[finite-field PBEsol] a-InGaZnO4 with 6.9 surface OH sites per nm², those unreacted O-H bonds that were held in place (3 per cell) around the step O-MoO2Cl* + H2O → O-MoO2(OH)* + HCl (earlier: MoO2Cl2 binds at O-H and loses Cl as HCl), cell area 1.2 nm² (remark: not checked against measurements; one small patch, and a learned potential made the glass; the product may have lower forms; each bond is taken as a local mode): post-reaction IR intensity summed over their stretching modes, with the field perpendicular to the surface = 43 km/mol
[finite-field PBEsol] hydroxylated α-cristobalite SiO2(101) (single silanols, 4.9 OH/nm²), those unreacted O-H bonds that were held in place (4 per cell) around the step O-H* + SiMe3(NEt2) → O-SiMe2(NEt2)* + CH4, cell area 1.6 nm² (remark: not checked against measurements; each bond is taken as a local mode): summed IR stretch intensity (before the step, E ⊥ surface) = 24 km/mol
[finite-field PBEsol] (2×1)-reconstructed Ge(100) surface with each dimer capped by one OH and one H and all OH on the same side of the row, those unreacted Ge-H bonds that were held in place (3 per cell) around the step O-H* + MoO2Cl2 → O-MoO2Cl* + HCl, cell area 1.3 nm² (remark: not checked against measurements; the product may have lower forms; each bond is taken as a local mode): post-reaction IR intensity summed over their stretching modes, with the field perpendicular to the surface = 36 km/mol
[finite-field PBEsol] amorphous Al2O3 with 7.2 OH per nm², those unreacted O-H bonds that were held in place (7 per cell) around the step O-H* + SiMe3(NMe2) → O-SiMe3* + HNMe2, 1.1 nm² cell (remark: not checked against measurements; one small patch, and a learned potential made the glass; each bond is taken as a local mode): summed IR stretch intensity (before the step, E ⊥ surface) = 277 km/mol
[finite-field PBEsol] Si(111) with each topmost Si atom capped by a single H, those unreacted Si-H bonds that were held in place (4 per cell) around the step Si-H* + SiMe3(NMe2) → Si-SiMe3* + HNMe2, cell area 1.2 nm² (remark: not checked against measurements; each bond is taken as a local mode): summed IR stretch intensity (before the step, E ⊥ surface) = 46 km/mol
[finite-field PBEsol] amorphous Si3N4 with surface NH2 (4.3 nm⁻²) and NH (4.3 nm⁻²), those unreacted N-H bonds that were held in place (7 per cell) around the step N-H* + Hf(NMe2)4 → N-Hf(NMe2)3* + HNMe2, cell area 1.2 nm² (remark: not checked against measurements; one small patch, and a learned potential made the glass; the product may have lower forms; each bond is taken as a local mode): post-reaction IR intensity summed over their stretching modes, with the field perpendicular to the surface = 23 km/mol